Calculated properties

Q: What does r2SCAN give for a (10-11)-oriented ZrTi6Sb6 surface [P6/mmm, No. 191] (12.9 Å thin film)?
A: The density of states within about 0.2 eV of the Fermi level is 0.642 states/eV per atom.

Q: What does PET-OMat-S (machine-learned potential) give for NiGaO3 [R-3, No. 148]?
A: The shear modulus (Hill average) is 71.31 GPa, the Young's modulus (Hill average) is 185.8 GPa, the Poisson's ratio (Hill average) is 0.303, the longitudinal speed of sound in a polycrystal is 6.514 km/s, the transverse speed of sound in a polycrystal is 3.462 km/s and the elastic Debye temperature is 537.3 K.

Q: What does HSEsol give for a (100)-oriented BaMg2Si2 surface [I4/mmm, No. 139] (11.5 Å thin film) (remark: doubtful: it includes the strain energy of another functional's geometry)?
A: The surface energy is 1.01 J/m2.

Task: estimate the HSE06 result for Pd2Ni [I4/mmm].
Answer: computed band gap 0.00 eV

Task: estimate the r2SCAN result for a (100)-oriented ScNbPt2Sn2 surface [Pmn2_1, No. 31] (8.8 Å thin film).
Answer: electron affinity 4.08 eV

Task: estimate the PBEsol+DMFT result for the Cu_{Si} defect in akimotoite (MgSiO3) (on 1 of 8 sublattice sites).
Answer: largest lasting moment of a d shell in the paramagnet 0.525 μB and largest instantaneous moment of a d shell 1.004 μB

Q: What does optB86b-vdW give for NbW3S2Se6 [Imm2, No. 44]?
A: The density of states within about 0.4 eV of the Fermi level is 0.353 states/eV per atom.

Task: estimate the r2SCAN+rVV10 result for Mg substituting for Al in Ti3Al [P63/mmc] (1 in 6).
Answer: substitution energy 1.97 eV

Task: estimate the rMGGAC result for the S_{Se} defect (3-fold site) in a sheet of Bi2Se2Te (dopant: S, 25%) (remark: doubtful).
Answer: ionization energy 5.80 eV

Task: estimate the sX-LDA result for the (11-20) surface of Ga3AlP3Sb [R3m] (6.0 Å film).
Answer: computed band gap 0.50 eV

Q: What does DD-RSH-CAM give for the Te_{Po} defect in Rb2PoBr6 [Fm-3m, No. 225] (on 1 of 4 sublattice sites)?
A: The computed widest gap near the Fermi level is 3.898 eV and the computed gap between filled and empty levels is 3.898 eV.

Task: estimate the HISS result for the (100) surface of Ga3Al2P5 [C2] (12.9 Å film).
Answer: ionization energy 5.45 eV